PET-OMat-S (machine-learned potential) run on Ti3VCr2N2 (P-3m1, no. 164) finished: V/N = 12.2 A^3/atom
rVV10 run on Zr4Ta4TeSe3 (I4mm, no. 107) (remark: without LO-TO splitting) finished: highest phonon wavenumber at q = 0 (without LO–TO splitting) = 247 cm-1
r²SCAN+rVV10 run on C4F6 (R-3m, no. 166) finished: calculated bandgap = 6.49 eV
DFT-PBEsol run on NpCuSe2 (P2_1/c, no. 14) finished: largest local spin magnetic moment μ_spin = 3.867 μ_B
DFT-PBEsol run on CdRhCo2C (P4/mmm, no. 123) finished: calculated bandgap = 0.00 eV
PBEsol+SOC run on PoCl2 (Fm-3m, no. 225) finished: energy difference ΔE with respect to the P4/mmm phase = -34.09 meV atom⁻¹
DFT (r2SCAN) run on Lu2SnO (P4/nmm), +1.5% uniaxial strain along [110] finished: electronic density of states near the Fermi level (within about 0.2 eV) = 0.119 states/eV per atom, strain-induced change in total energy = 2.573 meV atom⁻¹, tension-positive uniaxial stress = 3.006 GPa
DFT (LDA) run on HfZr2N (Cmc21), -4.5% biaxial strain in the (010) plane finished: electronic density of states near the Fermi level (within about 0.2 eV) = 0.678 states/eV per atom